Simulation summary

## BiLaTe5 [Cmcm]
r²SCAN+D4 results
width of the energy window where the principal components of Re ε differ in sign: 0.84 eV
C*ab: 3
lightness index L*: 82
a* (CIE 1976 L*a*b*): 0.00
CIE b*: 3
minimum plasma energy over polarizations: 0.13 eV

## NbBa2TlO6 [I4/m]
HSE results
mean atomic volume: 14.8 Å³/atom

## Zn3CaSb8O16 [P2]
r²SCAN+rVV10 results
bulk modulus B: 43 GPa

## Mo2SiTeSe5 [P2]
an independent-particle absorption spectrum (r²SCAN+rVV10, shifted to HSE06's gap) results
theoretical blueshift of the optical absorption onset from the electronic band gap: 0.00 eV
optical anisotropy Δn (589 nm): 1.059
n at 589 nm: 3.51

## Ba3LaZr2Ti2N8 [P4mm]
r²SCAN+rVV10, from the optical spectrum results
plasma frequency ωp of the free electrons: 2.39 eV

## LaSb3Te7Se2 [C2221]
HSEsol results
net magnetic moment μ: 0.00 μB per atom

## SnFe2S4 [P-42m]
r²SCAN results
density ρ: 3.83 g/cm³
energy relative to the most stable decomposition products: 34 meV/atom
cohesive energy Ec: 3.99 eV atom⁻¹
experimental value: SnFe2S4 (tetragonal): density = 4.32 g/cm³ (calculated from lattice parameters)

## Si11As4 [C2/m], (201) surface
r²SCAN results
γ_surf: 0.87 J/m2